Calculated properties

At the HSE06 level, Cs2LaN4Re (space group I-4) shows an average volume per atom of 23.4 Å3/atom.
At the TM level, Zn2C (space group Fm-3m) shows an average volume per atom of 11.3 Å3/atom.
At the PBEsol level, CoNiRh6 (space group Pmma) (m/n superlattice, m = 2, n = 2) shows an average volume per atom of 12.9 Å3/atom.
At the HISS level, ordered CaPd2Sn0.5Ge0.5Si (space group P4mm) (m/n superlattice, m = 1, n = 1) shows an average volume per atom of 18.9 Å3/atom.
According to PBEsol, ordered EuZn2Si1.5Ge0.5 (space group Amm2) has an average volume per atom of 17.8 Å3/atom.
At the r2SCAN level, ordered CaMg2Se1.5S1.5 (space group P2/c) (m/n superlattice, m = 2, n = 2) shows an average volume per atom of 20.8 Å3/atom.
According to MACE-MPA-0 (machine-learned potential), B2 CoAl (space group Pm-3m) has an average volume per atom of 11.6 Å3/atom.
According to r2SCAN+D3(BJ), AsMoP (space group Pmc21) (m/n superlattice, m = 1, n = 1) has an average volume per atom of 15.7 Å3/atom.
According to rev-vdW-DF2, Pt2TeSeS2 (space group P3m1) (2 + 2 superlattice) has an average volume per atom of 20.0 Å3/atom.
According to MACE-MPA-0 (machine-learned potential), AuMgPtTa (space group P4mm) (m/n superlattice, m = 1, n = 1) has an average volume per atom of 16.9 Å3/atom.
At the r2SCAN level, ZrNbMo2SiGe (space group Pm) (1 + 1 superlattice) shows an average volume per atom of 16.5 Å3/atom.
According to PBEsol, As2BiLa2Pd2Rh2Sb (space group P21/m) (m/n superlattice, m = 2, n = 2) has an average volume per atom of 20.6 Å3/atom.
According to PBEsol, W2BC2 (space group Imm2) has an average volume per atom of 9.2 Å3/atom.
At the PBEsol level, VPt4 (space group I4/m) shows an average volume per atom of 14.6 Å3/atom.
According to MS-B86bl, BCNi2 (space group C2/m) (m/n superlattice, m = 2, n = 2) has an average volume per atom of 8.1 Å3/atom.
According to r2SCAN, Ba2Ag2In (space group Immm) has an average volume per atom of 31.6 Å3/atom.